First-principles data

We ran DFT (PBEsol) on Al(Sn) in AgSn₂ in Fm3̄m (substituted fraction x = 1/16) (remark: doubtful) and found that its density of states within about 0.4 eV of the Fermi energy is 0.473 states/eV per atom.

We ran DFT (LDA) on N substituting for C (next to 6 Ta) in Ta4NbC5 in I4/mmm (20% N) and found that its density of states within about 0.4 eV of the Fermi energy is 0.346 states/eV per atom.

When neutral antisite vanadium on the Hf sublattice in Hf₂TiVO₈ in P2/m (calculated in a cell of 24 atoms) is calculated with DFT (r2SCAN), the density of states within about 0.4 eV of the Fermi energy is 0.170 states/eV per atom, the spin polarization P close to the Fermi level is 99.79 %, the net spin magnetic moment per cell is 3 μ_B and the highest spin magnetic moment among all atomic sites is 0.869 μ_B.

When MoVS₄ in P6̄m2 is calculated with r2SCAN+D3(BJ), the density of states within about 0.4 eV of the Fermi energy is 0.147 states/eV per atom, the spin polarization P close to the Fermi level is -34.89 % and the highest spin magnetic moment among all atomic sites is 0.887 μ_B.

When v(Pb) (q = 0) (next to 3 Ge and 1 Si) in PbSiGe₂ in P3m1 (calculated in a cell of 32 atoms) is calculated with DFT (PBE) (remark: doubtful), the density of states within about 0.4 eV of the Fermi energy is 0.264 states/eV per atom.

We ran DFT (r2SCAN) on TaSTe in I-4m2 and found that its density of states within about 0.4 eV of the Fermi energy is 0.567 states/eV per atom.

When W substituting for Mo in Ta2Mo2CN in I-4m2 (1 in 10) is calculated with DFT (PBEsol), the density of states within about 0.4 eV of the Fermi energy is 0.450 states/eV per atom.

When Ni(Cu) (q = 0) in Ni₂CuAl₃ in P4mm (calculated in a cell of 24 atoms) is calculated with DFT (PBEsol), the density of states within about 0.4 eV of the Fermi energy is 0.370 states/eV per atom.

When v(S) (q = 0) (site 6 of 8) in TiMo₂PtS₈ in P3m1 (calculated in a cell of 36 atoms) is calculated with PBE+D3(BJ) (remark: doubtful), the density of states within about 0.4 eV of the Fermi energy is 0.378 states/eV per atom.

We ran DFT (r2SCAN) on B(C) (next to 6 Ti) in WTi₃C₄ in R3̄m (B doping level: 25%) and found that its density of states within about 0.4 eV of the Fermi energy is 0.348 states/eV per atom.

We ran optB88-vdW on a neutral C interstitial in rock-salt TaC in Fm-3m (32-atom cell) and found that its density of states within about 0.4 eV of the Fermi energy is 0.290 states/eV per atom.

When Li₂Pd₃SN₈ in R3̄m is calculated with DFT (PBE), the density of states within about 0.4 eV of the Fermi energy is 0.589 states/eV per atom.

When MoAl₅ in P1̄ is calculated with DFT (LDA), the density of states within about 0.4 eV of the Fermi energy is 0.246 states/eV per atom.

When v(Ge) (q = 0) (site 6 of 7) in SiGe₇ in Cm (calculated in a cell of 32 atoms) is calculated with GFN1-xTB (tight binding), the density of states within about 0.4 eV of the Fermi energy is 0.255 states/eV per atom.

We ran DFT (r2SCAN) on TiPt₂PdSi₄ in Pm and found that its density of states within about 0.4 eV of the Fermi energy is 0.444 states/eV per atom.

When Cd(Pd) (site 1 of 3) in alpha-MgPd₃ in I4/mmm (Cd doping level: 4.17%) is calculated with DFT (PBEsol) (remark: doubtful), the density of states within about 0.4 eV of the Fermi energy is 0.628 states/eV per atom.

We ran DFT (PBE) on A15 Ti3Ir in Pm-3n and found that its density of states within about 0.4 eV of the Fermi energy is 1.268 states/eV per atom.

When Ag(Li) (13-fold site) in Li₂Si in R3̄m (Ag doping level: 6.25%) is calculated with LAK, the density of states within about 0.4 eV of the Fermi energy is 0.183 states/eV per atom.

When Zr(Hf) (next to 2 C and 4 N) in Hf₄CN₃ in Cmmm (Zr doping level: 12.5%) is calculated with DFT (PBEsol), the density of states within about 0.4 eV of the Fermi energy is 0.254 states/eV per atom.

When ReW₃S₄Se₄ in R3m is calculated with DFT (LDA) (remark: doubtful), the density of states within about 0.4 eV of the Fermi energy is 0.289 states/eV per atom.

We ran DFT (PBE) on Ga₂CO in R3m and found that its density of states within about 0.4 eV of the Fermi energy is 0.110 states/eV per atom.

We ran DFT (LDA) on Nb2SSe3 in P-6m2 (remark: doubtful) and found that its density of states within about 0.4 eV of the Fermi energy is 0.720 states/eV per atom.

When Si₇Ge in R3 is calculated with DFT (LDA), the density of states within about 0.4 eV of the Fermi energy is 0.109 states/eV per atom.

When Sb(P) in Nb₄As₃P in Cm (substituted fraction x = 1/6) is calculated with DFT (PBEsol), the density of states within about 0.4 eV of the Fermi energy is 0.268 states/eV per atom.

When Co substituting for Ni (6-fold site) in LaFeNi4 in P-6m2 (12.5% Co) is calculated with DFT (PBE), the density of states within about 0.4 eV of the Fermi energy is 1.166 states/eV per atom, the spin polarization P close to the Fermi level is -61.32 %, the net spin magnetic moment per cell is 9.185 μ_B and the highest spin magnetic moment among all atomic sites is 2.681 μ_B.

We ran DFT (PBEsol) on Au(Ir) in IrCoSi₄ in R3̄m (substituted fraction x = 1/4) and found that its density of states within about 0.4 eV of the Fermi energy is 0.279 states/eV per atom.

We ran DFT (PBEsol) on a neutral Pd-on-Ti antisite in TiPdSi2 in Pmn21 (32-atom cell) and found that its density of states within about 0.4 eV of the Fermi energy is 0.427 states/eV per atom.

When Pd₂PtNi₁₂ in C2/m is calculated with DFT (PBEsol), the density of states within about 0.4 eV of the Fermi energy is 1.569 states/eV per atom, the spin polarization P close to the Fermi level is -64.91 % and the highest spin magnetic moment among all atomic sites is 0.715 μ_B.

We ran vdW-DF on Ta3Hf2MnSb2 in Pm and found that its density of states within about 0.4 eV of the Fermi energy is 0.752 states/eV per atom, its spin polarization P close to the Fermi level is -9.72 % and its highest spin magnetic moment among all atomic sites is 2.014 μ_B.

When ZrSnS4 in P2/m is calculated with optB88-vdW, the density of states within about 0.4 eV of the Fermi energy is 0.110 states/eV per atom.

When B2 RuAl is calculated with DFT (PBE), the density of states within about 0.4 eV of the Fermi energy is 0.732 states/eV per atom.

When Ta substituting for Hf in C15 HfZn2 in Fd-3m (12.5% Ta) is calculated with DFT (r2SCAN), the density of states within about 0.4 eV of the Fermi energy is 0.847 states/eV per atom.